Calculated properties

With r2SCAN on HSE06 geometries, we obtain for the H interstitial next to Hf on the Al site in θ-Al₂O₃ (No. 12) (charge -1, spin 1/2, on the Al site with 6 O at a mean 1.93 Å, about Cs symmetry, nucleus: O with 3 Al at 1.79 Å, 3.27 Å from the atom with the most spin) (remark: in a test radical the isotropic part was over 25% off the all-electron value) a ¹⁷O Fermi contact term of -10.7 MHz and an anisotropic ¹⁷O hyperfine coupling constant b (A∥ = a + 2b) of -1.84 MHz. With hybrid DFT (HSE06), we obtain for Si on the Hf site next to Mg on the Hf site in monoclinic HfO₂ (No. 14) (charge -1, spin 1/2, about C1 symmetry, nucleus: O with 1 Si at 1.83 Å and 2 Hf at 2.10 to 2.11 Å, 2.47 Å from the atom with the most spin) (remark: this charge is never the stable one) a ¹⁷O Fermi contact term of -3.23 MHz, an anisotropic ¹⁷O hyperfine coupling constant b (A∥ = a + 2b) of -3.27 MHz, a ¹⁷O quadrupole coupling constant of -2.90 MHz, an electric field gradient asymmetry parameter of 0.84, a spin-up minus spin-down electron count in the atom's Voronoi cell of 0.017 electrons and a s-projected spin magnetization within the atom's PAW sphere of 0.001 electrons. With hybrid DFT (HSE06), we obtain for P on Si's site next to a vacancy of Zr in ZrSiO4 (I41/amd) (charge 0, spin 1/2, about C1 symmetry, nucleus: O with 1 Si at 1.70 Å and 1 Zr at 2.38 Å, with the most spin) (remark: this charge is never the stable one) a ¹⁷O Fermi contact term of -40.3 MHz, an anisotropic ¹⁷O hyperfine coupling constant b (A∥ = a + 2b) of -131 MHz, a ¹⁷O quadrupole coupling constant of -14.9 MHz, an electric field gradient asymmetry parameter of 0.36, a spin-up minus spin-down electron count in the atom's Voronoi cell of 0.893 electrons and a s-projected spin magnetization within the atom's PAW sphere of 0.011 electrons. Calculations on N on the O site next to Hf on the Zr site in baddeleyite (ZrO₂) (charge +2, spin 1/2, on the O site with 3 Zr at a mean 2.09 Å, about C1 symmetry, nucleus: O with 3 Zr at 2.07 to 2.17 Å, 2.63 Å from the atom with the most spin) with hybrid DFT (HSE06) yield a ¹⁷O Fermi contact term of -4.76 MHz, an anisotropic ¹⁷O hyperfine coupling constant b (A∥ = a + 2b) of -4.75 MHz, a ¹⁷O quadrupole coupling constant of 0.63 MHz, an electric field gradient asymmetry parameter of 0.87, a spin-up minus spin-down electron count in the atom's Voronoi cell of 0.029 electrons and a s-projected spin magnetization within the atom's PAW sphere of 0.001 electrons. Calculations on Hg on the Ge site in rutile GeO₂ (charge 0, spin 1, about D2h symmetry, nucleus: O with 2 Ge at 1.84 Å and 1 Hg at 2.06 Å, 2.06 Å from the atom with the most spin, mean of 2 alike) with DD-PBE0 on HSE06 geometries yield a ¹⁷O Fermi contact term of -47.3 MHz, an anisotropic ¹⁷O hyperfine coupling constant b (A∥ = a + 2b) of -16.7 MHz, a ¹⁷O quadrupole coupling constant of 9.21 MHz and a spin-up minus spin-down electron count in the atom's Voronoi cell of 0.186 electrons. Calculations on the Na interstitial next to Hf on the Si site in α-quartz SiO₂ (No. 154) (charge 0, spin 1/2, about C1 symmetry, nucleus: O with 2 Si at 1.61 Å, 3.35 Å from the atom with the most spin) with r2SCAN on HSE06 geometries (remark: this charge is never the stable one; in a test radical the isotropic part was over 25% off the all-electron value) yield a ¹⁷O Fermi contact term of -34.7 MHz and an anisotropic ¹⁷O hyperfine coupling constant b (A∥ = a + 2b) of -1.55 MHz. With PBEsol on HSE06 geometries, we obtain for W on the Hf site next to Al on the Zr site in HfZrO₄ (No. 7) (polar orthorhombic phase, Hf and Zr in alternate (001) planes, charge -1, spin 1, about C1 symmetry, nucleus: O with 1 W at 2.10 Å, 2 Zr at 2.15 to 2.27 Å and 1 Hf at 2.25 Å, 2.1 Å from the atom with the most spin) a ¹⁷O Fermi contact term of 1.63 MHz, an anisotropic ¹⁷O hyperfine coupling constant b (A∥ = a + 2b) of 1.81 MHz and a spin-up minus spin-down electron count in the atom's Voronoi cell of 0.066 electrons. Calculations on Rh on the Zn site in wurtzite ZnO (charge 0, spin 3/2, about C3v symmetry, nucleus: O with 4 Zn at 1.97 to 1.99 Å, 3.21 Å from the atom with the most spin) with DD-PBE0 on HSE06 geometries yield a ¹⁷O Fermi contact term of -1.82 MHz, an anisotropic ¹⁷O hyperfine coupling constant b (A∥ = a + 2b) of -0.57 MHz, a ¹⁷O quadrupole coupling constant of 0.13 MHz and a spin-up minus spin-down electron count in the atom's Voronoi cell of 0.010 electrons. Calculations on P on the Si site next to Al on the Si site in HfSiO₄ (No. 141) (charge +1, spin 1/2, about Cs symmetry, nucleus: O with 1 Si at 1.63 Å and 2 Hf at 2.12 to 2.27 Å, 2.81 Å from the atom with the most spin, mean of 2 alike) with DD-PBE0 on HSE06 geometries yield a ¹⁷O Fermi contact term of -2.59 MHz, an anisotropic ¹⁷O hyperfine coupling constant b (A∥ = a + 2b) of -2.93 MHz, a ¹⁷O quadrupole coupling constant of -2.68 MHz and a spin-up minus spin-down electron count in the atom's Voronoi cell of 0.014 electrons. With DD-PBE0 on HSE06 geometries, we obtain for Li on Ga's site next to a vacancy of O in beta-Ga2O3 (C2/m) (charge +2, spin 1, on the Ga site with 4 O at a mean 1.84 Å and the O site with 3 Ga at a mean 1.91 Å, about Cs symmetry, nucleus: O with 1 Li at 1.84 Å and 2 Ga at 1.89 to 2.02 Å, with the most spin, mean of 2 alike) a ¹⁷O Fermi contact term of -29.6 MHz, an anisotropic ¹⁷O hyperfine coupling constant b (A∥ = a + 2b) of -62.3 MHz, a ¹⁷O quadrupole coupling constant of -12.3 MHz and a spin-up minus spin-down electron count in the atom's Voronoi cell of 0.812 electrons. Calculations on Ti on the Mg site in rock-salt MgO (charge +1, spin 1/2, about D4h symmetry, nucleus: O with 1 Ti at 2.09 Å and 5 Mg at 2.12 to 2.14 Å, 2.09 Å from the atom with the most spin, mean of 4 alike) with r2SCAN on HSE06 geometries (remark: in a test radical the isotropic part was over 25% off the all-electron value) yield a ¹⁷O Fermi contact term of -2.69 MHz and an anisotropic ¹⁷O hyperfine coupling constant b (A∥ = a + 2b) of -4.09 MHz. With PBEsol on HSE06 geometries, we obtain for Ti on the Y site in cubic Y₂O₃ (No. 206) (charge +2, spin 1/2, on the Y site with 6 O at a mean 2.28 Å, about C1 symmetry, nucleus: O with 1 Ti at 1.94 Å and 3 Y at 2.41 to 2.51 Å, 2.98 Å from the atom with the most spin) a ¹⁷O Fermi contact term of -2.93 MHz, an anisotropic ¹⁷O hyperfine coupling constant b (A∥ = a + 2b) of -6.72 MHz, a ¹⁷O quadrupole coupling constant of 1.77 MHz and a spin-up minus spin-down electron count in the atom's Voronoi cell of 0.043 electrons. With r2SCAN on HSE06 geometries, we obtain for Cr on the Si site in sinoite (Si₂N₂O) (charge +1, spin 1/2, about C1 symmetry, nucleus: O with 1 Si at 1.65 Å and 1 Cr at 1.70 Å, 1.7 Å from the atom with the most spin) (remark: in a test radical the isotropic part was over 25% off the all-electron value) a ¹⁷O Fermi contact term of 1.11 MHz and an anisotropic ¹⁷O hyperfine coupling constant b (A∥ = a + 2b) of -6.01 MHz. Calculations on Co on the Ti site in anatase (TiO₂) (charge +1, spin 1, about Cs symmetry, nucleus: O with 3 Ti at 1.92 to 1.99 Å, 4.22 Å from the atom with the most spin, mean of 2 alike) with DD-PBE0 on HSE06 geometries (remark: a lower, rearranged state exists) yield a ¹⁷O Fermi contact term of -2.84 MHz, an anisotropic ¹⁷O hyperfine coupling constant b (A∥ = a + 2b) of -2.61 MHz, a ¹⁷O quadrupole coupling constant of -1.11 MHz and a spin-up minus spin-down electron count in the atom's Voronoi cell of 0.029 electrons. With r2SCAN on HSE06 geometries, we obtain for Tc on the Ga site in InGaZnO₄ (No. 10) (Ga and Zn ordered in rows, charge +1, spin 3/2, about Cs symmetry, nucleus: O with 1 Tc at 1.89 Å and 2 Zn at 2.02 Å, 1.89 Å from the atom with the most spin) (remark: in a test radical the isotropic part was over 25% off the all-electron value) a ¹⁷O Fermi contact term of -7.25 MHz and an anisotropic ¹⁷O hyperfine coupling constant b (A∥ = a + 2b) of 5.32 MHz. With hybrid DFT (HSE06), we obtain for Mo on the Ti site in tetragonal SrTiO₃ (charge -1, spin 3/2, about C4h symmetry, nucleus: O with 1 Ti at 1.88 Å, 1 Mo at 2.02 Å and 4 Sr at 2.78 to 2.80 Å, 2.02 Å from the atom with the most spin, mean of 6 alike) (remark: some of the distortion may be the host's own) a ¹⁷O Fermi contact term of 3.28 MHz, an anisotropic ¹⁷O hyperfine coupling constant b (A∥ = a + 2b) of 0.47 MHz, a ¹⁷O quadrupole coupling constant of -1.15 MHz, an electric field gradient asymmetry parameter of 0.02, a spin-up minus spin-down electron count in the atom's Voronoi cell of 0.056 electrons and a s-projected spin magnetization within the atom's PAW sphere of -0.001 electrons. With PBEsol on HSE06 geometries, we obtain for Co on the La site in hexagonal La₂O₃ (No. 164) (charge -1, spin 3/2, about C3v symmetry, nucleus: O with 1 Co at 2.00 Å and 3 La at 2.43 to 2.49 Å, 2.0 Å from the atom with the most spin, mean of 3 alike) a ¹⁷O Fermi contact term of -7.90 MHz, an anisotropic ¹⁷O hyperfine coupling constant b (A∥ = a + 2b) of 2.74 MHz, a ¹⁷O quadrupole coupling constant of -2.48 MHz and a spin-up minus spin-down electron count in the atom's Voronoi cell of 0.112 electrons.